Calculated properties

1. AlMe2(OiPr) adsorbed on bare Mo(110), coverage 0.89 per nm², intact: r2SCAN+rVV10 (remark: at best metastable, as a reacted form is lower in r2SCAN+rVV10) shortest Al(adsorbate)-Mo(surface) bond length 2.66 Å, shortest C(adsorbate)-Mo(surface) bond length 2.42 Å, shortest O(adsorbate)-Mo(surface) bond length 2.22 Å, shortest H(adsorbate)-Mo(surface) bond length 2.15 Å, maximum adsorption-induced Al–O bond length change 0.188 Å, maximum adsorption-induced Al–C bond length change 0.133 Å